DFT results

vdW-DF2 gives TlCrO2Cl2 (Pmm2) a net magnetization of 0.5 μB/atom.

DFT-PBEsol gives ordered K0.5Li0.5CuCl2(010) surface (I222, orthorhombic) (thickness t = 11.0 Å) an ionization potential (IP) of 5.6 eV.

r2SCAN+SOC gives the point defect v(Zn)^0 (4-fold site) in Sr2Au4AgZn3 intermetallic (P-4m2, tetragonal) (supercell of 30 atoms) a DOS within ~0.4 eV of EF of 0.356 states/eV per atom.

DFT-HSE06 gives YTi2Ni9 intermetallic (R-3m, rhombohedral) a computed energy gap of 0.0 eV.

EV93 predicts that a neutral Al vacancy (site 4 of 5) in Ti3CoAl8 (P2/m) (24-atom cell) has a DOS within ~0.4 eV of EF of 0.597 states/eV per atom.

DFT-r2SCAN predicts that a neutral Ca interstitial in Ca2Ir3O8 (R-3m) (26-atom cell, from the pure elements) has a formation energy of -3.0 eV.

PBEsol+SOC predicts that Co4Ni intermetallic (Immm, orthorhombic) has a net magnetization of 1.4 μB/atom.

PET-MAD-S 1.6 (machine-learned potential) predicts that MgPd5Al4 intermetallic (P4/mmm, tetragonal) has a single-crystal elastic constant C44 of 83.54 GPa, a Hill-averaged Poisson ratio of 0.331, a vL (polycrystal) of 5.041 km/s, a transverse acoustic velocity vT in polycrystalline form of 2.535 km/s and a Debye temperature from elastic constants of 346.6 K.

DFT-PBEsol predicts that the point defect Ni(Mg)^0 in C15b MgPrNi4 (supercell of 24 atoms) has an average outward breathing displacement of the defect's nearest neighbours of -0.032 Å and a maximum change in position of a host atom of 0.148 Å.

r2SCAN+D3(BJ) gives the point defect As(O) (4-fold site) in pyrochlore In2Si2O7 (1 of 28 replaced) a substitution energy of 9.7 eV.

HSE06+SOC gives the point defect O(i)^0 in Cs2Li2HfSe4 (cesium lithium hafnium selenide) (C222, orthorhombic) (supercell of 36 atoms) a computed maximum bandgap in the neighbourhood of the Fermi energy of 3.502 eV and a computed E_gap (HOMO-LUMO) of 3.502 eV.

DFT-PBEsol predicts that the (11-20) face of CoPd2Ni intermetallic (R3m, rhombohedral) (thickness t = 4.0 Å) has a surface energy per unit area of 2.1 J/m2.